DFT results

1. WCl3 (space group R-3c): r²SCAN+U maximum local magnetic moment 1.88 μB, magnetisation μ<sub>0M</sub> 0.00 T, energy advantage of parallel spin alignment over the best alternative arrangement -6.8 meV per magnetic atom